Calculated properties

In2Pt(1 0 1) slab (I4/mcm), 4.2 Å thin film
functional: DFT-r2SCAN
⟨dNN⟩: 2.689 Å
geometric slab thickness excluding atomic radii: 2.452 Å
minimum nearest-neighbour distance: 2.689 Å

Al8In(1 0 0) slab (I4/mmm), 17.6 Å thin film
functional: DFT-PBEsol
⟨dNN⟩: 2.757 Å
geometric slab thickness excluding atomic radii: 16.02 Å
minimum nearest-neighbour distance: 2.588 Å

Cs2ScAgF6 (Fm-3m), (110) surface, 12.6 Å film
functional: DFT-HSE06
⟨dNN⟩: 2.261 Å
geometric slab thickness excluding atomic radii: 12.05 Å
minimum nearest-neighbour distance: 1.946 Å

In6Ag7(10-11) slab (R-3m), 14.4 Å thin film
functional: DFT-r2SCAN
⟨dNN⟩: 2.842 Å
geometric slab thickness excluding atomic radii: 14.20 Å
minimum nearest-neighbour distance: 2.710 Å

W6V5Ti(0 0 1) slab (Immm), 13.0 Å thin film
functional: DFT-r2SCAN
⟨dNN⟩: 2.621 Å
geometric slab thickness excluding atomic radii: 10.86 Å
minimum nearest-neighbour distance: 2.582 Å

In3Ti4Hf2(1 0 0) slab (C2/m), 6.9 Å thin film
functional: DFT-r2SCAN
⟨dNN⟩: 2.873 Å
geometric slab thickness excluding atomic radii: 5.298 Å
minimum nearest-neighbour distance: 2.801 Å

Ni3Ti(1 0 0) slab (I4/mmm), 3.5 Å thin film
functional: DFT-r2SCAN
⟨dNN⟩: 2.400 Å
geometric slab thickness excluding atomic radii: 1.816 Å
minimum nearest-neighbour distance: 2.394 Å

Mn2FeGe (F-43m), (110) surface, 6.0 Å film
functional: DFT-PBEsol
remark: doubtful
⟨dNN⟩: 2.376 Å
geometric slab thickness excluding atomic radii: 4.324 Å
minimum nearest-neighbour distance: 2.303 Å

Bi2PoSe2 (R3m), two-dimensional (2D) nanosheet, number of layers: 2
functional: r2SCAN+D3(BJ)
⟨dNN⟩: 3.003 Å
thickness between the outermost atoms: 17.17 Å
mean layer spacing: 10.03 Å

Bi3Pt2Mg8(1 1 0) slab (Cmmm), 15.3 Å thin film
functional: DFT-PBEsol
⟨dNN⟩: 2.755 Å
geometric slab thickness excluding atomic radii: 13.66 Å
minimum nearest-neighbour distance: 2.588 Å

Ru5VTa2(1 0 0) slab (Pbam), 13.3 Å thin film
functional: DFT-r2SCAN
⟨dNN⟩: 2.504 Å
geometric slab thickness excluding atomic radii: 12.18 Å
minimum nearest-neighbour distance: 2.271 Å

ZnCaBa, (100)-oriented slab, about 14 Å thick, orientation given in the ordered crystal's axes, with strontium in place of the outermost calcium
functional: DFT-PBEsol
⟨dNN⟩: 3.205 Å
thickness between the outermost atoms: 11.82 Å
minimum distance d_min from a substitution site to any atom in the rest of the slab: 3.194 Å

Pt6Ni5Al (C2/m), (100) surface, 12.9 Å film
functional: DFT-PBEsol
⟨dNN⟩: 2.576 Å
geometric slab thickness excluding atomic radii: 10.71 Å
minimum nearest-neighbour distance: 2.552 Å

Y6N5F(0 1 0) slab (C2/m), 5.2 Å thin film
functional: DFT-r2SCAN
⟨dNN⟩: 2.392 Å
geometric slab thickness excluding atomic radii: 3.627 Å
minimum nearest-neighbour distance: 2.335 Å

Zn3Au4Y(10-10) slab (R-3m), 3.8 Å thin film
functional: DFT-PBEsol
⟨dNN⟩: 2.635 Å
geometric slab thickness excluding atomic radii: 3.831 Å
minimum nearest-neighbour distance: 2.548 Å

CdCa2Sb2(0 1 0) slab (Pnma), 6.9 Å thin film
functional: DFT-PBEsol
⟨dNN⟩: 2.921 Å
geometric slab thickness excluding atomic radii: 5.402 Å
minimum nearest-neighbour distance: 2.768 Å